First-principles data

[DFT (PBE)] CdAl2HfO6(11-20) (P-3m1, no. 164), 5.1 Å thick film: theoretical minimum direct energy gap = 2.470 eV
[hybrid DFT (HSE06)] rock-salt barium monotelluride(110), 7.4 Å thick film: theoretical minimum direct energy gap = 1.614 eV
[HSE06@PBE] CsBaI3(100) (Pnma, no. 62), 9.1 Å thick film: theoretical minimum direct energy gap = 4.622 eV
[HSE06@PBE] GaAlN2(11-20) (P3m1, no. 156), 9.5 Å thick film: theoretical minimum direct energy gap = 3.489 eV
[DFT (PBE)] AgInTe2 (I-42d), (110) surface, 9.3 Å film: theoretical minimum direct energy gap = 0.985 eV [experiment: bulk AgInTe2 (I-42d): smallest direct gap = 1.12 eV (300 K, absorption)]
[PBE+D3(BJ)] Bi2Sb4Se6Te3 (C2/m, no. 12), free-standing 2D crystal, 2-layer: theoretical minimum direct energy gap = 0.519 eV
[HSE06@PBE] Ga2Al2PN3 (Fmm2), (110) surface, 4.8 Å film: theoretical minimum direct energy gap = 1.916 eV
[hybrid DFT (HSE06)] Mg6SiGe2(100) (Immm, no. 71), 4.5 Å thick film: theoretical minimum direct energy gap = 0.837 eV